First-principles data

β-Si3N4(0001) with 6.0 NH2 and 6.0 NH per nm², N atom (in H4NSi; bonded to 2 H and Si; accepting an H bond from N) of the adsorbed product of the step N-SiH2I* + NH3 → N-SiH2(NH2)* + HI (earlier: SiH2I2 binds at N-H and loses I as HI), coverage 0.67 per nm² by r2SCAN ΔSCF on r2SCAN+rVV10 geometries (remark: not checked against measurements; the product may have lower forms) -> shift in N 1s core ionisation energy relative to nitrogen attached to 3 H in NH3 gas -2.28 eV, ΔBE_initial(N 1s) vs. N bonded to 3 H in NH3(g) -0.27 eV, N 1s BE shift due to final-state effects, referenced to N with 3 bonded H neighbors in NH3 vapor -2.01 eV
amorphous SiO2 with 4.1 Si-CH3 groups/nm², N atom (in a molecule with no bond to the surface; bonded to 2 N) of intact adsorbed benzotriazole, 0.69 nm⁻² coverage by PBEsol ΔSCF on r2SCAN+rVV10 geometries (remark: not checked against measurements; one small patch, and a learned potential made the glass) -> core-level N 1s binding-energy shift (relative to N bonded to 2 N in gaseous benzotriazole) -1.33 eV